Calculated properties

* trigonal Ca₂Sc₆S₉ in No. 162: r²SCAN+rVV10 density 3.14 g/cm³, energy above competing phases 23 meV/atom, cohesive energy 5.65 eV/atom, states at Fermi level 0.33 per eV per atom
* trigonal LiZnInAsP in No. 156: DFT-r2SCAN density 4.83 g/cm³, energy above competing phases 59 meV/atom, cohesive energy 2.83 eV/atom
* orthorhombic Ba₃Bi₄O₁₂ in No. 25: DFT-r2SCAN density 7.67 g/cm³, energy above competing phases 27 meV/atom, cohesive energy 4.33 eV/atom, states at Fermi level 0.08 per eV per atom
* orthorhombic molybdenum(VI) oxide (MoO₃) in No. 26: r²SCAN+rVV10 density 4.24 g/cm³, energy above competing phases 27 meV/atom, cohesive energy 5.70 eV/atom; vs measured: MoO3 (Pnma): density 4.632 g/cm³; MoO3 (orthorhombic, Pnma): cohesive energy 2136 kJ/mol (atomization energy at 0 K)
* orthorhombic ThOsSb₃ in No. 57: revTPSS density 10.63 g/cm³, states at Fermi level 0.48 per eV per atom
* orthorhombic Ba₄Bi₂S in No. 55: r²SCAN+rVV10 density 5.42 g/cm³, energy above competing phases 102 meV/atom, cohesive energy 3.88 eV/atom
* hexagonal Cr₃CoBe₃B₂ in No. 189: DFT-PBEsol density 5.72 g/cm³, energy above competing phases 171 meV/atom, states at Fermi level 0.59 per eV per atom
* Mg5Re2H12 in R-3m: DFT-r2SCAN density 4.57 g/cm³, energy above competing phases 26 meV/atom, cohesive energy 3.00 eV/atom
* orthorhombic Ca₃LaSn₄ in No. 25: MS2 density 4.93 g/cm³, states at Fermi level 0.59 per eV per atom
* rhombohedral SrSn₂P₂ in No. 166: DFT-r2SCAN density 4.90 g/cm³, energy above competing phases -11 meV/atom, cohesive energy 3.61 eV/atom
* BaCdZnP2 in P3m1: DFT-r2SCAN density 5.20 g/cm³, energy above competing phases 57 meV/atom, cohesive energy 3.01 eV/atom
* orthorhombic CsGe₂Cl₅ in No. 31: r²SCAN+rVV10 density 3.11 g/cm³, energy above competing phases 17 meV/atom, cohesive energy 3.28 eV/atom
* Ti₂InN MAX phase: DFT-PBEsol density 6.66 g/cm³, energy above competing phases -72 meV/atom, states at Fermi level 0.58 per eV per atom; vs measured: density 6.54 g/cm³ (theoretical density from lattice parameters)
* famatinite-type InGa₃N₄: DFT-r2SCAN density 6.40 g/cm³, energy above competing phases 38 meV/atom, cohesive energy 4.24 eV/atom
* trigonal Ti₂NbTe₆ in No. 162: r²SCAN+D4 density 6.37 g/cm³, energy above competing phases 22 meV/atom, states at Fermi level 0.58 per eV per atom
* monoclinic KNbTe₂ in No. 11: r²SCAN+rVV10 density 5.73 g/cm³, energy above competing phases 51 meV/atom, cohesive energy 3.95 eV/atom, states at Fermi level 0.29 per eV per atom
* orthorhombic Na₃SnBi₂ in No. 63: DFT-r2SCAN density 6.09 g/cm³, energy above competing phases 54 meV/atom, cohesive energy 2.16 eV/atom, states at Fermi level 0.44 per eV per atom
* triclinic NaW₂SbO₈ in No. 1: DFT-r2SCAN density 6.47 g/cm³, energy above competing phases 44 meV/atom, cohesive energy 5.63 eV/atom
* β-lutetium pyrosilicate: DFT-r2SCAN density 6.24 g/cm³, energy above competing phases -20 meV/atom, cohesive energy 6.93 eV/atom; vs measured: density 6.23 g/cm³ (thortveitite type, monoclinic)
* Li2Zr2Rh2TlSb in P-4m2: DFT-r2SCAN density 8.97 g/cm³, energy above competing phases 66 meV/atom, cohesive energy 4.45 eV/atom
* orthorhombic Ba₃GeO₄ in No. 31: r²SCAN+rVV10 density 5.75 g/cm³, energy above competing phases 134 meV/atom, cohesive energy 5.29 eV/atom
* tetragonal SrTiN₂ in No. 129: DFT-r2SCAN density 4.68 g/cm³, cohesive energy 5.62 eV/atom
* trigonal AlSi₃C₃N in No. 156, nonmagnetic calculation: DFT-r2SCAN density 3.23 g/cm³, cohesive energy 6.26 eV/atom
* tetragonal Pt₂ZrO₆ in No. 136: DFT-r2SCAN density 9.18 g/cm³, energy above competing phases 68 meV/atom, cohesive energy 5.38 eV/atom
* monoclinic Sc₉Ti₃Mo₈Ge₄Si₁₂ in No. 6: DFT-r2SCAN density 5.56 g/cm³, energy above competing phases 47 meV/atom, cohesive energy 5.38 eV/atom, states at Fermi level 0.33 per eV per atom
* BeTiN2 in P3m1: DFT-r2SCAN density 3.98 g/cm³, cohesive energy 5.94 eV/atom
* tetragonal Nd₁₄Bi₆O₁₅ in No. 115: r²SCAN+rVV10 density 7.76 g/cm³, energy above competing phases 25 meV/atom, states at Fermi level 0.11 per eV per atom
* hexagonal Ca₃SnO₂ in No. 194: DFT-r2SCAN density 4.07 g/cm³, energy above competing phases 130 meV/atom, cohesive energy 4.80 eV/atom, states at Fermi level 0.13 per eV per atom
* monoclinic K₂TlP₇ in No. 9: r²SCAN+rVV10 density 3.12 g/cm³, energy above competing phases 20 meV/atom, cohesive energy 3.23 eV/atom
* tetragonal Gd₂Ta₂O₅N₂ in No. 98: DFT-r2SCAN density 9.17 g/cm³, energy above competing phases 23 meV/atom, cohesive energy 7.25 eV/atom
* cubic gallium nitride (GaN) in No. 226: DFT-r2SCAN density 4.10 g/cm³, energy above competing phases 303 meV/atom, cohesive energy 4.16 eV/atom; vs measured: GaN (P63mc): cohesive energy 204.8 kcal/mol; GaN (hexagonal, P63mc): density 6.1 g/cm³ (293 K)
* NaVS2 in C2/m: DFT-r2SCAN density 3.17 g/cm³, energy above competing phases -47 meV/atom, cohesive energy 4.24 eV/atom, states at Fermi level 0.15 per eV per atom